{"compound": "hexagonal HfN (hafnium nitride)", "space_group": "P63/mmc, no. 194", "measured": "HfN (NaCl type, Fm-3m): formation enthalpy -369.4 kJ/mol", "method": "GGA-PBE", "remark": "doubtful: it includes the strain energy of another functional's geometry", "energy of formation [eV per atom]": -1.85}
{"compound": "hexagonal lutetia(0001) surface", "system": "d_slab = 11.4 Å", "measured": "Lu2O3 (Ia-3): electron affinity 2 eV", "method": "HSEsol", "electron affinity [eV]": 2.44}
{"compound": "hexagonal HfZr4 intermetallic", "space_group": "P-6m2, no. 187", "method": "PET-OMat-S (machine-learned potential)", "elastic constant C44 [GPa]": 31.34, "Poisson's ratio (Hill average)": 0.330}
{"compound": "trigonal GaInAsSb(11-20) surface", "space_group": "P3m1, no. 156", "system": "d_slab = 10.7 Å", "method": "r²SCAN", "electron affinity [eV]": 3.87}
{"compound": "triclinic BiSb3Se2Te4", "space_group": "P1, no. 1", "system": "neutral selenium-site vacancy (VSe) (next to 1 Bi and 5 Sb), 30 atoms per supercell, pure elements as reference", "method": "PBE+D3(BJ)", "defect formation energy [eV]": 2.00}
{"compound": "trigonal HfSe2 (hafnium diselenide)", "space_group": "P-3m1, no. 164", "system": "phosphorus substitutional on selenium (PSe), -0.75% (0001) epitaxial strain, dopant fraction 1/18", "method": "MS2", "remark": "doubtful: it includes the strain energy of another functional's geometry", "substitution energy [eV]": 2.03}
{"compound": "B20 cobalt monogermanide", "system": "aluminum substitutional on germanium (AlGe), 1/16 substitution", "method": "GGA-PBEsol", "calculated gap between filled and empty levels [eV]": 0.000}
{"compound": "SnGeS2TeSe", "system": "sheet", "method": "PBE+D3(BJ)", "density of states within about 0.4 eV of the Fermi level [states/eV per atom]": 0.231}
{"compound": "Ge2NI", "space_group": "Pmn21", "system": "sheet, 1 layer", "method": "rev-vdW-DF2", "electron affinity [eV]": 4.42}
{"compound": "VSi2 (vanadium disilicide)", "system": "(0001) film, ~8 Å thick, outermost V replaced by Nb", "method": "GGA-PBEsol", "mean distance to the nearest neighbour [Å]": 2.498, "height between the outermost atoms [Å]": 6.461, "distance from a replaced site to the nearest atom of the rest of the film [Å]": 2.541}
{"compound": "monoclinic Sc4InN5 (scandium indium nitride)", "space_group": "C2/m, no. 12", "method": "PET-OMAD-S (machine-learned potential)", "lowest optical phonon at the zone centre (negative if imaginary) [cm⁻¹]": 129.9}
{"compound": "Sn", "space_group": "P63/mmc", "system": "Sb substituting for Sn (site 1 of 2), 12.5% Sb", "method": "GGA-PBEsol", "remark": "doubtful", "lattice constant c [Å]": 15.09}
{"compound": "Ni2ZnO4 spinel", "method": "GGA-PBE", "density of states within about 0.4 eV of the Fermi level [states/eV per atom]": 0.515, "spin polarisation near the Fermi level [%]": 88.84, "largest spin moment on one atom [μB]": 0.774}
{"compound": "Pt2Mo-type VNi2", "space_group": "Immm", "system": "(001) surface, 15.0 Å film", "method": "GGA-PBEsol", "mean distance to the nearest neighbour [Å]": 2.473, "distance between the film's outermost nuclei [Å]": 13.65, "shortest distance between two atoms [Å]": 2.467}
{"compound": "Bi2Br2ClI3", "system": "sheet", "method": "LAK", "remark": "doubtful", "ionization potential [eV]": 7.05}
{"compound": "δ-GaSe", "space_group": "P63mc", "system": "sheet, 3 layers", "method": "MACE-MPA-0+D3(BJ) (machine-learned potential)", "cleavage energy [J/m²]": 0.34}